Compound; Space group; System; experiment; Method; Remark; Result
AgAuAl2O4; P-6m2; -; -; DFT-r2SCAN; -; me* 0.56 m₀
AuAlSnS4; No. 82; -; -; r2SCAN+SOC; -; computed energy band gap 1.37 eV
In2AlP2As; No. 8; at 1.5 gigapascals; -; DFT-HSE06; -; V/N 24.2 Å³/atom
NiBi2; C2/m; +2.4% uniaxial strain along [001], other dimensions held; -; DFT-r2SCAN; without LO-TO splitting; maximum zone-center phonon frequency (no LO-TO splitting) 212 1/cm
TaPd2; Immm; -; -; DFT-r2SCAN; without LO-TO splitting; maximum zone-center phonon frequency (no LO-TO splitting) 205 1/cm
HfRhNiCu; No. 47; -; -; WC; without LO-TO splitting; maximum zone-center phonon frequency (no LO-TO splitting) 250 1/cm
RuRhAu2; I-4m2; -; -; DFT-PBEsol; -; "elastic constant C13 196.9 GPa; elastic constant C33 326.6 GPa; elastic constant C44 77.10 GPa; Poisson's ratio (Voigt–Reuss–Hill average) 0.366; longitudinal wave velocity of the polycrystalline aggregate 4.502 km/s; isotropic aggregate VS 2.069 km/s"
ZrSnPt3Se10; P3m1; at 1.5 GPa; -; rVV10; -; lowest zone-center optical phonon frequency (negative if imaginary) 19.76 1/cm
HfFeIrAl; No. 216; -; -; MACE-MPA-0 (machine-learned potential); -; formation enthalpy -0.70 eV atom⁻¹
BiPS2I2; Pm; on the lattice of BiPSe2I2; -; r2SCAN0; -; computed energy band gap 2.13 eV
Ta2Mn; I4/mmm; -; -; AM05; -; "N(E) within ~0.2 eV of EF 0.396 states/eV per atom; mean Fermi speed 6.111 10⁵ m/s"
Ga2AlSbAs2; No. 8; -; -; PBE0; -; computed direct band gap 1.947 eV
LiIrS2; No. 194; -; -; DFT-PBEsol; -; me* 0.41 m₀
ordered Cs0.5K0.5HS; No. 6; under biaxial strain of +2% in the (100) plane, other dimensions fixed; -; DFT-PBEsol; -; "lowest zone-center optical phonon frequency (negative if imaginary) 34.32 1/cm; average electronic part of the relative permittivity 2.912; directionally averaged long-wavelength refractive index 1.706"
ZrPdAl; No. 194; -; -; PET-OMat-S (machine-learned potential); -; formation enthalpy -0.67 eV atom⁻¹
ZrCu2Sn; No. 225; -; -; DFT-HSE06; -; "elastic constant C44 47.54 GPa; Poisson's ratio (Voigt–Reuss–Hill average) 0.369; longitudinal wave velocity of the polycrystalline aggregate 4.485 km/s; isotropic aggregate VS 2.046 km/s; Debye temperature ΘD from the average sound velocity 269.4 K"
CaCu2SiO4; No. 121; -; -; DFT-HSE06; doubtful: it relaxed to a cell whose proportions differ from the given one's by over 8%; V/N 12.1 Å³/atom
Ti6CuTe2; No. 189; -; -; SG4; -; formation enthalpy -0.43 eV atom⁻¹
nickel germanate; No. 227; under biaxial strain of +2% in the (001) plane, other dimensions fixed; -; optB86b-vdW; -; net magnetization 0.57 Bohr magnetons per atom
Al2NP; No. 26; uniaxial strain ε = -3% along [010]; -; WC; -; "strain energy Es 6.594 meV atom⁻¹; tension-positive uniaxial stress -4.641 GPa"
ordered Zr0.75Ti0.25Si; No. 6; -; -; r2SCAN+SOC; -; V/N 17.0 Å³/atom
ordered Al0.5In0.5N; No. 115; -; -; r2SCAN+D4; -; "Γ-point frequency of the computational cell's topmost phonon branch 668.3 1/cm; formation energy referenced to the F-43m phases of AlN and InN 61.91 meV atom⁻¹"
TiZr2S6; C2/m; -; -; RS-DDH; -; computed energy band gap 1.12 eV
B2PBi; No. 160; -; -; PET-OMAD-S (machine-learned potential); -; V/N 15.5 Å³/atom
CaPb2Te3; No. 71; -; -; DFT (LDA); -; me* 0.15 m₀
Fe5Pt; No. 65; -; -; rVV10; doubtful: it includes the strain energy of another functional's geometry; formation enthalpy -0.01 eV atom⁻¹
SmIr2Ge2; No. 139; -; -; MACE-MPA-0 (machine-learned potential); -; bulk modulus B 142 GPa
Pd3AgCu2; No. 164; +2.4% shear, axes [11-20] and [0001]; -; vdW-DF-cx; -; N(E) within ~0.2 eV of EF 0.473 states/eV per atom
Mo2TiSi3; No. 38; uniaxial strain ε = +0.75% along [010]; -; DFT-PBEsol; -; "N(E) within ~0.2 eV of EF 0.166 states/eV per atom; strain energy Es 0.788 meV atom⁻¹; tension-positive uniaxial stress 2.330 GPa"
Pt4Mg3In5; No. 215; -; -; PET-OMat-S (machine-learned potential); -; V/N 21.9 Å³/atom
chalcopyrite ZnSiSb2; -; -; -; DFT-PBEsol; -; me* 0.15 m₀
GaN; R3m; -1.6% biaxial strain in the (0001) plane; unstrained GaN (2H, P63mc): band gap = 3.5 eV (2 K, gap at Gamma); DD-PBE0; -; computed direct band gap 3.361 eV